With a photodiode's simulation (drift-diffusion, with HSE06's gap and AMSET on r2SCAN's bands), we obtain for rock-salt MgO (remark: for evenly absorbed light, since the calculation absorbs none) a photodiode 3 dB bandwidth of 2.37 GHz and a J_sat of 544.5 A/cm².
With a photodiode's simulation (drift-diffusion, with HSE06's gap and AMSET on r2SCAN's bands), we obtain for pyrochlore Y2Ge2O7 [#227] a photodiode 3 dB bandwidth of 8.63 GHz, a bandwidth × quantum efficiency of 8.63 GHz, a J_sat of 1002.3 A/cm² and a quantum efficiency at a wavelength of 193 nm of 100 %.
Calculations on ScSbTe3 [Pnma] with a photodiode's simulation (drift-diffusion, with HSE06's gap and AMSET on r2SCAN's bands) yield a photodiode 3 dB bandwidth of 7.70 GHz, a bandwidth × quantum efficiency of 7.70 GHz and a J_sat of 1368.3 A/cm².
Calculations on ZnSc2S4 thiospinel (wavelength: 470, thickness: 400, diameter: 20, bias: 0.8, gap: G0W0, bands: semilocal) with a photodiode's simulation (drift-diffusion, with G0W0's gap and AMSET on r2SCAN's bands) yield a photodiode 3 dB bandwidth of 19.32 GHz, a quantum efficiency at a wavelength of 470 nm of 18 %, a bandwidth × quantum efficiency of 3.39 GHz and a J_sat of 5496.9 A/cm².
Calculations on Tb2S3 [#62] (wavelength: 950, thickness: 2000, diameter: 20, bias: 3, gap: HSE06, bands: semilocal) with a photodiode's simulation (drift-diffusion, with HSE06's gap and AMSET on r2SCAN's bands) yield a photodiode 3 dB bandwidth of 1.69 GHz, a quantum efficiency at a wavelength of 950 nm of 2 %, a bandwidth × quantum efficiency of 0.03 GHz and a J_sat of 398.6 A/cm².
Calculations on Ba2Ag2Se3 [#12] with a photodiode's simulation (drift-diffusion, with HSE06's gap and carriers and r2SCAN+rVV10's spectrum) (remark: for evenly absorbed light, since the calculation absorbs none) yield a photodiode 3 dB bandwidth of 1.952 GHz and a J_sat of 501.4 A/cm².
Calculations on Ag2MgGeTe4 [I-4] (wavelength: 780, thickness: 2000, diameter: 20, bias: 3, gap: HSE06, bands: hse06) with a photodiode's simulation (drift-diffusion, with HSE06's gap and carriers and r2SCAN+rVV10's spectrum) yield a photodiode 3 dB bandwidth of 7.81 GHz, a quantum efficiency at a wavelength of 780 nm of 100 %, a bandwidth × quantum efficiency of 7.81 GHz and a J_sat of 414.8 A/cm².
With a photodiode's simulation (drift-diffusion, with HSE06's gap and AMSET on r2SCAN's bands), we obtain for BaAl2Se4 [#66] a photodiode 3 dB bandwidth of 4.20 GHz, a bandwidth × quantum efficiency of 4.20 GHz, a J_sat of 343.8 A/cm² and a quantum efficiency at a wavelength of 213 nm of 100 %.
Calculations on Ba3V2O8 [#166] with a photodiode's simulation (drift-diffusion, with HSE06's gap and AMSET on r2SCAN's bands) (remark: for evenly absorbed light, since the calculation absorbs none) yield a photodiode 3 dB bandwidth of 0.08 GHz and a J_sat of 46.4 A/cm².
With a photodiode's simulation (drift-diffusion, with HSE06's gap and carriers and r2SCAN's spectrum), we obtain for ZnIn2GeN4 [#121] (remark: for evenly absorbed light, since the calculation absorbs none) a photodiode 3 dB bandwidth of 7.97 GHz and a J_sat of 1271.0 A/cm².
With a photodiode's simulation (drift-diffusion, with HSE06's gap and AMSET on r2SCAN+U's bands), we obtain for SrCu2O2 [#141] (remark: for evenly absorbed light, since the calculation absorbs none) a photodiode 3 dB bandwidth of 0.31 GHz and a J_sat of 86.1 A/cm².
With a photodiode's simulation (drift-diffusion, with HSE06's gap and AMSET on r2SCAN's bands), we obtain for SrSCl [#64] (wavelength: 355, thickness: 2000, diameter: 50, bias: 3, gap: HSE06, bands: semilocal) a photodiode 3 dB bandwidth of 0.38 GHz, a quantum efficiency at a wavelength of 355 nm of 66 %, a bandwidth × quantum efficiency of 0.25 GHz and a J_sat of 60.6 A/cm².
Calculations on stannite-type Cu2ZnSiTe4 with a photodiode's simulation (drift-diffusion, with HSE06's gap and AMSET on r2SCAN's bands) yield a photodiode 3 dB bandwidth of 40.79 GHz, a bandwidth × quantum efficiency of 40.78 GHz, a J_sat of 2814.7 A/cm² and a quantum efficiency at a wavelength of 630 nm of 100 %.
Calculations on ordered AgIn0.5Ga0.5TeSe [#5] with a photodiode's simulation (drift-diffusion, with HSE06's gap and AMSET on r2SCAN's bands) yield a photodiode 3 dB bandwidth of 21.14 GHz, a bandwidth × quantum efficiency of 21.13 GHz, a J_sat of 1660.5 A/cm² and a quantum efficiency at a wavelength of 780 nm of 100 %.
With a photodiode's simulation (drift-diffusion, with HSE06's gap and AMSET on r2SCAN's bands), we obtain for SrGe(BO3)2 [#148] (remark: for evenly absorbed light, since the calculation absorbs none) a photodiode 3 dB bandwidth of 0.17 GHz and a J_sat of 44.4 A/cm².
With a photodiode's simulation (drift-diffusion, with HSE06's gap and AMSET on r2SCAN's bands), we obtain for Sr3La4O9 [#9] (remark: without piezoelectric scattering) a photodiode 3 dB bandwidth of 1.06 GHz, a bandwidth × quantum efficiency of 1.06 GHz and a J_sat of 383.8 A/cm².
Calculations on ordered Ge0.125Si0.875 [#215] (wavelength: 940, thickness: 800, diameter: 10, bias: 2.8, gap: HSE06, bands: hse06, shift: 0.29) with a photodiode's simulation (drift-diffusion from r2SCAN and HSE06, with an input set by hand) (remark: with an input set by hand) yield a photodiode 3 dB bandwidth of 94.23 GHz, a quantum efficiency at a wavelength of 940 nm of 7 %, a bandwidth × quantum efficiency of 6.57 GHz and a J_sat of 43490.7 A/cm².
With a photodiode's simulation (drift-diffusion, with HSE06's gap and carriers and r2SCAN's spectrum), we obtain for AgCuCdSnS4 [#82] a photodiode 3 dB bandwidth of 42.91 GHz, a bandwidth × quantum efficiency of 42.23 GHz and a J_sat of 11337.0 A/cm².
Calculations on YInSe3 [#160] with a photodiode's simulation (drift-diffusion, with HSE06's gap and carriers and r2SCAN+rVV10's spectrum) (remark: for evenly absorbed light, since the calculation absorbs none) yield a photodiode 3 dB bandwidth of 1.77 GHz and a J_sat of 282.6 A/cm².
Calculations on K4Bi2O5 [#2] with a photodiode's simulation (drift-diffusion, with HSE06's gap and AMSET on r2SCAN's bands) yield a photodiode 3 dB bandwidth of 0.15 GHz, a bandwidth × quantum efficiency of 0.15 GHz, a J_sat of 9.7 A/cm² and a quantum efficiency at a wavelength of 248 nm of 100 %.
Calculations on ScInSe2 [#166] with a photodiode's simulation (drift-diffusion, with HSE06's gap and carriers and r2SCAN+rVV10's spectrum) (remark: for evenly absorbed light, since the calculation absorbs none) yield a photodiode 3 dB bandwidth of 1.63 GHz and a J_sat of 591.6 A/cm².
Calculations on irarsite (IrAsS) [#198] with a photodiode's simulation (drift-diffusion, with HSE06's gap and AMSET on r2SCAN's bands) (remark: for evenly absorbed light, since the calculation absorbs none) yield a photodiode 3 dB bandwidth of 8.67 GHz and a J_sat of 2641.2 A/cm².
Calculations on BaY2Si3O10 [#11] with a photodiode's simulation (drift-diffusion, with HSE06's gap and AMSET on r2SCAN's bands) (remark: for evenly absorbed light, since the calculation absorbs none) yield a photodiode 3 dB bandwidth of 0.11 GHz and a J_sat of 30.5 A/cm².
With a photodiode's simulation (drift-diffusion, with HSE06's gap and AMSET on r2SCAN's bands), we obtain for YInN2 [#33] a photodiode 3 dB bandwidth of 5.85 GHz, a bandwidth × quantum efficiency of 5.85 GHz, a J_sat of 412.8 A/cm² and a quantum efficiency at a wavelength of 248 nm of 100 %.
With a photodiode's simulation (drift-diffusion, with HSE06's gap and AMSET on r2SCAN's bands), we obtain for 27R-SiC a photodiode 3 dB bandwidth of 22.46 GHz, a bandwidth × quantum efficiency of 22.46 GHz, a J_sat of 1435.52 A/cm² and a quantum efficiency at a wavelength of 193 nm of 100 %.
With a photodiode's simulation (drift-diffusion from r2SCAN and HSE06, with an input set by hand), we obtain for Ag2TeO3 [#14] (wavelength: 355, thickness: 2000, diameter: 50, bias: 3, gap: HSE06, bands: semilocal, electron mobility: 40) (remark: with an input set by hand) a photodiode 3 dB bandwidth of 0.20 GHz, a quantum efficiency at a wavelength of 355 nm of 71 %, a bandwidth × quantum efficiency of 0.14 GHz and a J_sat of 62.2 A/cm².
With a photodiode's simulation (drift-diffusion, with HSE06's gap and AMSET on r2SCAN's bands), we obtain for Sb2S3 [Pnma] a photodiode 3 dB bandwidth of 5.96 GHz, a bandwidth × quantum efficiency of 5.96 GHz and a J_sat of 4846.2 A/cm².
Calculations on In2SeS2 [#109] with a photodiode's simulation (drift-diffusion, with HSE06's gap and AMSET on r2SCAN's bands) yield a photodiode 3 dB bandwidth of 3.48 GHz, a bandwidth × quantum efficiency of 3.48 GHz, a J_sat of 165.2 A/cm² and a quantum efficiency at a wavelength of 355 nm of 100 %.
Calculations on Tl2Cu2SnTe4 [#42] with a photodiode's simulation (drift-diffusion, with HSE06's gap and AMSET on r2SCAN's bands) yield a photodiode 3 dB bandwidth of 9.32 GHz, a bandwidth × quantum efficiency of 9.32 GHz and a J_sat of 1305.6 A/cm².
With a photodiode's simulation (drift-diffusion from r2SCAN and HSE06, with an input set by hand), we obtain for ErPO4 [I41/amd] (wavelength: 150, thickness: 2000, diameter: 50, bias: 5, gap: HSE06, bands: semilocal, shift: -2) (remark: with an input set by hand) a photodiode 3 dB bandwidth of 1.10 GHz, a quantum efficiency at a wavelength of 150 nm of 100 %, a bandwidth × quantum efficiency of 1.10 GHz and a J_sat of 91.9 A/cm².
Calculations on Nb3SBr4Cl3 [#156] (wavelength: 355, thickness: 2000, diameter: 50, bias: 3, gap: HSE06, bands: semilocal) with a photodiode's simulation (drift-diffusion, with HSE06's gap and AMSET on r2SCAN's bands) yield a photodiode 3 dB bandwidth of 0.14 GHz, a quantum efficiency at a wavelength of 355 nm of 100 %, a bandwidth × quantum efficiency of 0.14 GHz and a J_sat of 4.8 A/cm².
Calculations on ZrGeO4 [#88] with a photodiode's simulation (drift-diffusion, with HSE06's gap and AMSET on r2SCAN's bands) yield a photodiode 3 dB bandwidth of 2.92 GHz, a bandwidth × quantum efficiency of 2.92 GHz, a J_sat of 416.1 A/cm² and a quantum efficiency at a wavelength of 193 nm of 100 %.